Na2TaNbO6 in R3 by MACE-MPA-0 (machine-learned potential) -> wavenumber of the lowest-lying optical phonon at the Brillouin zone centre (negative if imaginary) 89.11 1/cm